| crystal | space group | system | experimental value | theory | remark | result |
|---|---|---|---|---|---|---|
| tetragonal Ag₂InBS₄ | I-4 | In-site Co (Co_In) | - | r2SCAN with HSE06 band edges | - | number of unpaired spins in charge state 0 4; number of unpaired spins in charge state -1 3 |
| monoclinic dilithium naphthalenedicarboxylate | P2₁/c | - | - | r2SCAN+rVV10 with HSE06 band edges | only lower bounds | n-type doping limit below the CBM -0.27 eV |
| orthorhombic MgPdPt₂O₆ | Cmmm | vacancy on the O sublattice (V_O), site 8p at 0.21 0.37 0 | - | DD-RSH-CAM | - | (0/−) thermodynamic transition level above the valence band edge 1.32 eV; (0/−) thermodynamic transition level below the conduction band edge 1.32 eV; (−/2−) thermodynamic transition level above the valence band edge 2.20 eV; (−/2−) thermodynamic transition level below the conduction band edge 0.44 eV |
| monoclinic Cu₂SiSe₃ | Cc | Se-site N (N_Se), site 4a at 0.39 0.08 0.14 | - | r2SCAN with HSE06 band edges | - | (0/−) thermodynamic transition level above the valence band edge 0.05 eV; (0/−) thermodynamic transition level below the conduction band edge 1.35 eV |
| CeNiSnH | Pnma | H migration by the interstitial mechanism, path: the easiest | - | r2SCAN on a learned potential's paths | - | E_mig 0.38 eV |
| trigonal Mg₂ZnO₃ | P-3m1 | (10-10) surface, outermost layer O (out of MgO), subsurface Mg (out of MgO) and ZnO, from the bulk band edges | - | DFT-r2SCAN | - | E_vac − E_VBM 7.97 eV |
| zincblende aluminium arsenide | - | H interstitial defect paired with As-site O (Hᵢ–O_As) | - | DFT-HSE06 | the host may rearrange around O_As–H_i(-2); at or just beyond a band edge in HSE06 | (0/2−) thermodynamic transition level above the valence band edge 2.13 eV; (0/2−) thermodynamic transition level below the conduction band edge -0.04 eV |
| triclinic BiHgN | P-1 | (011) surface, outermost layer Bi (out of BiHg), subsurface Hg | - | r2SCAN+rVV10 | - | work function 4.08 eV |
| triclinic C₁₂H₁₀Cl₃N₂Sb | P-1 | (001) surface, outermost layer Cl, subsurface 5 H | - | r2SCAN+rVV10 | - | tensile surface stress τ averaged over in-plane directions 0.2 N/m |
| hexagonal LaMg₂ | P6₃/mmc | (0001) surface, outermost layer half a plane of Mg, subsurface La | - | DFT-r2SCAN | - | surface formation energy 0.95 J m⁻² |
| wurtzite-derived Mg₂PN₃ | - | H interstitial defect (Hᵢ), in the growth that favours it most | - | r2SCAN with HSE06 band edges | - | formation energy with the Fermi level at midgap 2.29 eV |
| ramsdellite-type titania | - | (001) surface, outermost layer O, subsurface O and Ti | TiO2 (rutile, P42/mnm): mean surface energy 2.2 J/m² (anhydrous surface) | DFT-r2SCAN | - | surface formation energy 0.59 J m⁻² |